{"formula": "an isolated pair of neutral Ca and Os atoms", "case": "lowest electronic state found, head-on collision, by centre-of-mass energy", "xc": "scalar-relativistic LDA", "remark": "not checked against measurements; lacks spin-orbit coupling, which matters here", "distance of closest approach (at 1 eV) [Å]": 1.670, "distance of closest approach (at 3 eV) [Å]": 1.599, "distance of closest approach (at 10 eV) [Å]": 1.462, "distance of closest approach (at 30 eV) [Å]": 1.287, "distance of closest approach (at 100 eV) [Å]": 1.055}
{"formula": "H3O⁺-assisted cleavage of the Si–N bond by HF in water for the Si(CH3)2(NH2)-NHSiH3 cluster model of SiCN", "case": "reactants plus 3 explicit H2O, preformed etchant complex conc. 1 M, associative mechanism", "xc": "r2SCAN-D4/SMD//B3LYP-D4", "remark": "this method missed its lab check; the change with temperature is unreliable; ωB97M-V's Si-N barriers are far below those from measured etch rates", "log10 of the Eyring rate per bond in s⁻¹ (80 °C, 1 mol/L of preassociated etchant)": 9.1}
{"formula": "LuZn2", "sg": "Imma", "case": "r²SCAN geometry, a < b < c setting", "xc": "HSE06 + Boltzmann transport with a constant relaxation time", "remark": "the same calculation in r2SCAN missed its lab check on Hall coefficients for a constant mean free path", "ordinary weak-field Hall coefficient at 295 K (negative if electron-like) (field along a) [×10⁻¹⁰ m³/C]": -0.942, "ordinary weak-field Hall coefficient at 295 K (negative if electron-like) (field along b) [×10⁻¹⁰ m³/C]": 6.40, "ordinary weak-field Hall coefficient at 295 K (negative if electron-like) (field along c) [×10⁻¹⁰ m³/C]": 1.29, "ordinary weak-field Hall coefficient at 295 K (negative if electron-like) (averaged over directions) [×10⁻¹⁰ m³/C]": 2.25}
{"formula": "W(CO)* on Si-terminated t-WSi2(112)", "xc": "rev-vdW-DF2", "remark": "this method missed its lab check", "formation energy (against W(s), CH4(g), H2O(g) and H2(g)) [eV]": 2.03}
{"formula": "4H-SiC", "sg": "P63mc", "case": "Ni on Si's site, on the hexagonal site of Si, net spin 2 μB at charge 0 and 3 μB at charge -1", "xc": "HISS", "remark": "such barriers missed their lab check, and real ones can be far lower", "Marcus capture barrier (hole capture at charge -1) [eV]": 0.40}
{"formula": "surface reaction CH2NC* → CHNC* + H* on the Ni-terminated δ-Ni2Si(100) surface (axes b < a < c)", "xc": "harmonic transition-state theory on RPBE//rev-vdW-DF2", "log10 of the forward rate constant in s⁻¹ (200 °C)": 4.3, "log10 of the forward rate constant in s⁻¹ (300 °C)": 5.8, "log10 of the forward rate constant in s⁻¹ (400 °C)": 6.8, "log10 of the backward rate constant in s⁻¹ (300 °C, per site at unit coverages)": 9.9}
{"formula": "an extra Be atom in amorphous Si3N4", "case": "charge 0, mean over cells", "xc": "DFT (r2SCAN)", "remark": "a learned potential made the glass", "Bader charge of Be (at the transition state of migration) [e]": 1.71, "net spin moment (at the transition state of migration) [μB]": 0, "distance from Be to its nearest atom (at the transition state of migration) [Å]": 1.62, "strain energy of the glass (at the transition state of migration) [eV]": 5.22}
{"formula": "antipolar orthorhombic (Pbca) Hf0.5Zr0.5O2 with Ce on 12.5% of the cation sites", "case": "stress-free, one quasi-random Hf14Zr14Ce4O64 cell", "xc": "HSE06 on r2SCAN+rVV10 geometries", "remark": "not checked against measurements", "theoretical band gap (counting any defect levels) [eV]": 3.99}
{"formula": "the transition state of the gas-phase ligand exchange TaF5 + SiH(CH3)3 → TaHF4 + SiF(CH3)3", "case": "singlet path", "xc": "ωB97X-D3(BJ)", "Si-F distance (forming bond) [Å]": 1.97, "Si-F Mayer bond order (forming bond)": 0.43}
{"formula": "gas-phase EI fragmentation BFBr + e⁻ → [BBr]⁺ + F + 2e⁻", "xc": "CCSD(T)//ωB97X-D3(BJ)", "remark": "not checked against measurements", "thermochemical threshold energy at 0 K [eV]": 15.07}
{"formula": "amorphous SiO2 film surface with an areal OH density of 4.1/nm²", "case": "reaction O-[C4H12NSi]* + HfCp(NMe2)3 → O-Hf(C5H5)(NMe2)2* + [C4H12NSi]NMe2 (HfCp(NMe2)3 = (cyclopentadienyl)tris(dimethylamido)hafnium) at a full inhibitor layer of bis(dimethylamino)dimethylsilane (bound by SiMe2(NMe2)2 + H* → SiC4H12N* + C2H7N; 2.1 per nm²), less one molecule per cell,, 1.45 nm² slab cell, gas phase at 10 Pa", "xc": "transition-state theory on rev-vdW-DF2//r2SCAN+rVV10", "remark": "not checked against measurements; one patch of a glass that a learned potential made; the reference layer relaxed to a lower form; the slab has a lower form; with estimated vibrations", "log10 of the rate constant of the reaction from the adsorbed state in s⁻¹ (250 °C)": -9.3}
{"formula": "the gas-phase reaction MoOF → MoO + F", "xc": "a collision-limit estimate on PBE0-D3(BJ) with Lindemann falloff", "remark": "not checked against measurements", "log10 of an upper bound on the rate constant in s⁻¹ (300 °C, in 100 Pa of N2)": -41.9}
{"formula": "Pd on Mo's site in free-standing monolayer 2H-MoSe2", "xc": "hybrid DFT (HSE06)", "remark": "a hybrid suits the metal reservoir poorly; a lower bound, as the guest's own compounds aren't counted; not checked against measurements", "formation energy when neutral (Mo-rich, with Pd from fcc Pd) [eV]": 4.07, "formation energy when neutral (Se-rich, with Pd from fcc Pd) [eV]": 1.76}
{"formula": "interstitial molecular N2 in amorphous In-Ga-Zn-O with In:Ga:Zn of 4:1:1", "case": "site: beside a void, form at q = 0: N2 molecule, metal bonds: none on either N, EC − EF = 0 eV, reference: N2(g)", "xc": "DD-PBE0", "remark": "a learned potential made the glass; not checked against measurements; without dispersion; one site in one model", "formation energy (charge 0) [eV]": 1.44}
{"formula": "H2* + Cl* → HCl* + H* step on the Si-terminated (112) facet of tetragonal MoSi2", "xc": "RPBE//rev-vdW-DF2", "activation barrier from the separately adsorbed reactants [eV]": 1.29}
{"formula": "S segregated to the Σ11 (332)[1-10] symmetric tilt GB in face-centred cubic Cu", "case": "areal solute density 0.83 atoms/nm²", "xc": "DFT (PBEsol)", "remark": "the same calculation in r2SCAN missed its lab check", "segregation energy from its most stable site in bulk Cu (negative if bound) (most stable site) [eV]": -0.63}